Calculated properties

Crystal; Symmetry; Functional; n(Ba 5p) per atom summed over filled states; Normalized first moment of the occupied Ba 5p projected density of states about EF [eV]; n(Cr 3d) per atom summed over filled states; Normalized first moment of the occupied Cr 3d projected density of states about EF [eV]; n(N 2p) per atom summed over filled states; Normalized first moment of the occupied N 2p projected density of states about EF [eV]
CrBa2N3; Cmcm; DFT (r2SCAN); 5.9; -13.87; 4.3; -4.44; 4.3; -3.82